DFT results

With DFT (r2SCAN), we obtain for Ag_Zn in WZn6 [Fm-3m] (1 in 24) a substitutional energy of 1.17 eV.